At the r2SCAN+rVV10 level, KCu4Ga2 (R-3m) shows a magnetic moment per atom of 0.00 Bohr magnetons per atom.
At the the free ion's multiplets level, EuSO4 (I41/a) shows an effective magnetic moment of the free f ion at 300 K of 7.9 μ_B.
At the r²SCAN level, LiNi(PO4)F (P-1) shows a crystal density of 3.68 g/cc, a decomposition energy (negative if stable) of 34 meV atom⁻¹ and a cohesive energy of the solid of 4.85 eV/atom.
At the r2SCAN+rVV10 level, stannite-type Cu2CoSnSe4 shows a formation energy from the elements of -0.33 eV/atom.
At the HSE06 level, stannite Cu2ZnSiS4 (I-42m) shows a calculated smallest direct gap of 2.55 eV. Measurements on Cu2ZnSiS4 (wurtz-stannite, Pmn21) find a smallest direct gap of 3.32 eV (300 K).
According to r2SCAN+U, Cs2VF4 (I4/mmm) has a calculated smallest direct gap of 2.93 eV.
According to HSE06, Na3TaO4 (C2/c) has a calculated band gap of 6.26 eV.
According to r2SCAN+U, Pt2CrO6 (P2_1/c) has a maximum on-site magnetic moment of 2.08 μ_B, a saturation magnetisation μ_0M_s of 0.25 T, a modulus of the electron spin polarization P(EF) of 99 % and an E(lowest non-FM order) − E(FM) of 10 meV per magnetic atom.
At the r2SCAN+rVV10 level, Ba2Ge (P-62m) shows a formation energy from the elements of -0.63 eV/atom.
At the r²SCAN level, Cu2CdO2 (C2/c) shows a magnetic moment per atom of 0.00 Bohr magnetons per atom.
At the LAK level, NaBeP (Pnma) shows a mean atomic volume of 14.6 Å³/atom.
According to r²SCAN, LiV4O8 (I-4m2) (NM calculation) has a mean atomic volume of 10.4 Å³/atom.
According to r2SCAN+rVV10 fit to orders, Monte Carlo, CdCl2-type CoCl2 (R-3m) (transition: Néel) has a Néel temperature TN from a fit to the energies of magnetic orderings of 36 K. In experiments on CoCl2 (R-3m), the Néel temperature is 24.7 K (heat capacity).
According to r²SCAN, SmRhZn (Pnma) (remark: 4f moments left out) has a magnetic moment per atom of 0.00 Bohr magnetons per atom.
At the derived from the RPA on formation and cohesion (on PBEsol's orbitals) level, BeGeN2 (Pmc2_1) shows a RPA formation energy per N atom of -1.45 eV.
At the r2SCAN+U level, Li4GaCr3O8 (P2/m) shows a magnetic moment per atom of 0.00 Bohr magnetons per atom.
At the r²SCAN level, HfPt2 (I4/mmm) shows a mean atomic volume of 17.2 Å³/atom.
At the r²SCAN level, YbMgGe (P-62m) shows a G of 47.1 GPa and an elastic modulus of 111 GPa.
At the vdW-DF3-opt2 level, ullmannite-type IrSbS shows a magnetic moment per atom of 0.00 Bohr magnetons per atom.
At the r²SCAN level, CsTiVF6 (Imma) shows a calculated band gap of 0.17 eV.
According to r²SCAN, YCdGa (P63mc) has a formation energy from the elements of -0.59 eV/atom.
According to HSE06, Ca2HgF6 (R-3m) has a calculated band gap of 4.59 eV.
At the HSE06 level, LiPO3 (Aem2) shows a calculated smallest direct gap of 7.89 eV, a crystal density of 2.37 g/cc and a decomposition energy (negative if stable) of 12 meV atom⁻¹. Experimentally, LiPO3 (monoclinic, P2/c) has a density of 2.461 g/cm³.
At the r2SCAN+U+rVV10 level, Mn2RuBr7 (C2/m) shows a maximum on-site magnetic moment of 4.52 μ_B, a saturation magnetisation μ_0M_s of 0.00 T and an E(lowest non-FM order) − E(FM) of -5 meV per magnetic atom.